Q: What does HSE06 ΔSCF on r²SCAN+rVV10 geometries give for an N atom (in C6H20HfN3O3Sn; bonded to 2 C, Sn and Hf) of the adsorbed product of the step Sn-O-H* + Hf(NMe2)4 → Sn-O-Hf(NMe2)3* + HNMe2 (earlier: SnCl4 binds at O-H and loses Cl as HCl, then H2O replaces the grafted group's Cl with OH, releasing HCl (three times)) on OH-terminated α-cristobalite SiO$_{2}$(101) bearing 4.9 single Si–OH groups per square nanometer (coverage 0.61 per nm²) (remark: its lab check passed, but had no case like this; the product may have lower forms)?
A: The BE(N 1s) relative to E$_{vac}$ of the surface prior to adsorption (single-line experimental calibration) is 404.65 eV.

Q: What does PBEsol give for rutile TiO2 ((110) film strained 50% of the way to the lattice of RhO2, space group Cmm2, the ideal rutile cell's axes a ≤ b) (remark: not checked against measurements; functionals disagree on how polar it is; undoped rutile TiO2 comes out much too soft)?
A: The average polar displacement of Ti along a is 0.000 angstrom, the mean polar off-centring of titanium along the b axis is 0.000 angstrom and the mean Ti polar displacement along the c axis is 0.096 angstrom.

Q: What does r²SCAN+rVV10//rev-vdW-DF2 give for ZrF4 (P21/c) (remark: not checked against measurements)?
A: The formation energy per atom is -4.10 eV per atom.
In the lab, ZrF4 (monoclinic, C2/c) shows a formation enthalpy of -1911.3 kJ/mol, or -3.9619 eV/atom (298 K).

Task: estimate the scalar-relativistic MP2 result for a pair of neutral B and Re atoms in vacuum (lowest electronic state found, relative to the separate atoms) (remark: not checked against measurements; lacks spin-orbit coupling, which matters here).
Answer: interatomic potential at 1.3 Å 5.213 eV, interatomic potential at 1.4 Å 1.137 eV, interatomic potential at 1.5 Å -1.227 eV and interatomic potential at 1.6 Å -2.277 eV

Task: estimate the r²SCAN+rVV10 result for a shorted capacitor of polar (Pca21) HfO2 (001) between O-ended RuO2(100) electrodes (8 cation planes thick, rutile RuO2 strained to fit the film, abrupt single-domain model, polarization counted from cubic fluorite) (remark: this method missed its lab check; an electrode reconstructed; sensitive to spin; includes any change in the interface's bonding).
Answer: Δφ$_{Bn}$ on switching P from pointing toward the electrode to pointing away from it 1.71 eV, electron barrier change ΔΦ$_{n}$ upon switching, scaled to the thick-film limit (polarization away from the electrode minus toward it) 2.73 eV and λ$_{eff}$ 0.221 angstrom

Q: What does r²SCAN+rVV10 give for the reaction WF6 → WF5* + F* at a full inhibitor layer of aniline (bound by aniline + OH* → C6H6N* + H2O; 4.5 per nm²), less one molecule per cell, on OH-terminated amorphous Al$_{2}$O$_{3}$ (7.2 OH nm⁻²) (1.11 nm² cell) (remark: an unconfirmed saddle; one patch of a glass that a learned potential made; the slab has a lower form)?
A: The W–O distance of the forming or breaking bond in the activated complex is 2.06 angstrom, the F–Al distance of the forming or breaking bond in the activated complex is 2.20 angstrom, the W–F distance of the forming or breaking bond in the activated complex is 2.52 angstrom and the O–Al distance of the forming or breaking bond in the activated complex is 1.91 angstrom.

Q: What does r²SCAN+rVV10//rev-vdW-DF2 give for the elementary step OSiO* + * → SiO* + O* on CoSi$_{2}$(111) with Si termination (remark: not checked against measurements)?
A: The ΔE$_{r}$ (each adsorbed species calculated separately) is 1.35 eV.

Task: estimate the ωB97X-D3(BJ) result for the gas-phase insertion MoO2Cl2 + SiCl2 → MoO2(SiCl3)Cl.
Answer: d(Mo-Cl) for the reacting bond of reactant 1 2.24 angstrom, Mayer bond order of the reacting Mo-Cl bond in the first reactant 1.00 and Hirshfeld atomic charge on molybdenum in reactant 1 0.89 e